Calculated properties

a free-standing (111) film of 5 cation layers cut from cubic P-43m ZrO2, with 4 H2O taken up on each face per 45 Å² cell / LDA on r2SCAN+rVV10 geometries (remark: the same calculation in r2SCAN+rVV10 missed its lab check; the film left that phase as it relaxed, and what it became depends on the search; the bare film was held to its symmetry) / average adsorption energy E_ads per H2O molecule, referenced to the clean slab (negative if favourable) -1.445 eV
a free-standing (001) film of 6 cation layers cut from polar orthorhombic (Pca21) HfO2, polar axis c, with 2 NH3 taken up on each face per 26 Å² cell, faces named by its polarization as cut / one-shot HSE06 on r2SCAN+rVV10 orbitals and geometries (remark: not checked against measurements; the film left that phase as it relaxed, and what it became depends on the search; rough, as the bare film leaves this phase) / average adsorption energy E_ads per NH3 molecule, referenced to the clean slab (negative if favourable) -0.653 eV
Pca2_1 Hf0.5Zr0.5O2 (011) slab in vacuum (8 cation layers), polar axis c, Hf and Zr in alternate planes, with 2 × (F⁻ added on the positive face and O replaced by F on the negative face) per 37 Å² cell, faces named by its polarization as cut / HSE06 on r2SCAN+rVV10 geometries (remark: not checked against measurements; the film left that phase as it relaxed, and what it became depends on the search; rough, as the bare film leaves this phase) / energy change ΔE on adding charges to the faces of the bare film by uptake of HF and loss of H2O (per pair, negative when favoured) -1.401 eV